Simulation summary

DFT (LDA) predicts that C<sub>8</sub>H<sub>2</sub>Cl<sub>4</sub>O<sub>4</sub> (C2/m) (at 4.5 gigapascals) (remark: doubtful) has a harmonic average of the effective mass of holes over crystal directions of 2.962 m_0.
DFT-PBEsol predicts that Zr<sub>2</sub>S<sub>2</sub>SeTe (P2<sub>1</sub>/m) has an E<sub>f</sub> of -1.3 eV/atom.
rev-vdW-DF2 predicts that Ba<sub>2</sub>CuAg<sub>3</sub>O<sub>4</sub> (C2/m) (+2.4% (001) biaxial strain, out-of-plane dimension fixed) has a calculated minimum direct band gap of 1.534 eV.
LMBJ gives MgO (Pm-3m) a harmonic average of the effective mass of holes over crystal directions of 1.221 m_0.
HISS gives AgHF2 (P63/mmc) a V/N of 14 Å³/atom.
rMS-RPBEl gives FeCoPtPd (Pmmm) (in the unit cell of FeCoPtNi) a calculated band gap of 0.0 eV.
DFT-HSE06 predicts that RbNa<sub>5</sub>As<sub>2</sub> (Immm) (biaxially strained by -0.5% in the (010) plane) has a largest Rb–ligand distance in the first coordination shell of 3.810 angstrom and a lattice strain Δd/d<sub>0</sub> of the (010) planes of 0.164 %.
SevenNet-l3i5 (machine-learned potential) predicts that VMo<sub>2</sub>Si<sub>2</sub>C<sub>5</sub> (P3m1) has an E<sub>f</sub> of 0.2 eV/atom.
rVV10 gives C<sub>5</sub>FeO<sub>5</sub> (C2/c) (at 4 gigapascals) a calculated minimum direct band gap of 3.253 eV.
PET-OMat-S (machine-learned potential) predicts that Y3RuSn3Ge2 (P-62m) (+0.75% uniaxial strain along [1-100]) has a V/N of 23 Å³/atom.
MACE-MPA-0 (machine-learned potential) gives Cd<sub>2</sub>SnO<sub>4</sub> (C2/m) an E<sub>f</sub> of -1.4 eV/atom.
MGGAC predicts that cubic TaC has a D(E) averaged from about 0.2 eV below to about 0.2 eV above E<sub>F</sub> of 0.292 states/eV per atom and a Fermi-surface average of v<sub>F</sub> of 10.29 10⁵ m/s.